Computed values

rhombohedral GaTi<sub>2</sub>N (R-3m) by rev-vdW-DF2 => E<sub>f</sub> -1.28 eV atom⁻¹
rhombohedral Sn<sub>2</sub>Cd<sub>2</sub>S<sub>3</sub>Se (R3m) by MS-PBEl => E<sub>f</sub> -0.37 eV atom⁻¹
cubic AgCa<sub>3</sub>Sr (Pm-3m) by BEEF-vdW => E<sub>f</sub> -0.08 eV atom⁻¹
Zr6N (P-31m) by DFT-LDA => E<sub>f</sub> -0.65 eV atom⁻¹
InZr2Ti (P4/mmm) by hybrid DFT (HSE06) (remark: doubtful: it includes the strain energy of another functional's geometry) => E<sub>f</sub> -0.18 eV atom⁻¹
cubic SnAu<sub>4</sub>Sc (F-43m) by DFT (PBEsol) => E<sub>f</sub> -0.29 eV atom⁻¹
tetragonal MgBaGeSe<sub>4</sub> (P4/nbm) by DFT (PBEsol) => E<sub>f</sub> -1.10 eV atom⁻¹
tetragonal SiS2 (I-42d) by r2SCAN+D4 => E<sub>f</sub> -0.81 eV atom⁻¹ [experiment: SiS2 (Ibam): formation enthalpy -250.6 kJ/mol (298 K)]
monoclinic Zn<sub>3</sub>HgSnS<sub>3</sub>Te<sub>2</sub> (Cm) by optPBE-vdW => E<sub>f</sub> -0.45 eV atom⁻¹
orthorhombic ordered Mg<sub>0.25</sub>Zn<sub>0.75</sub>Te (Amm2) by r2SCAN+SOC => E<sub>f</sub> -0.66 eV atom⁻¹
hexagonal V<sub>2</sub>WC<sub>2</sub>Si (P6<sub>3</sub>/mmc) by hybrid DFT (HSE06) => E<sub>f</sub> -0.32 eV atom⁻¹
orthorhombic Zr<sub>3</sub>SiO (Cmcm) by MACE-MPA-0 (machine-learned potential) => E<sub>f</sub> -1.54 eV atom⁻¹